First-principles data

DFT-HSE06 predicts that AgMgRbS2 (Cmme) has a calculated smallest direct gap of 3.20 eV and a calculated SOC-corrected band gap of 3.18 eV. DFT-r2SCAN gives AlNi (Pmmn) a partial DOS of Ni 3d states at E_F per eV and Ni atom of 0.52 and a partial DOS of Al 3p states at E_F per eV and Al atom of 0.27.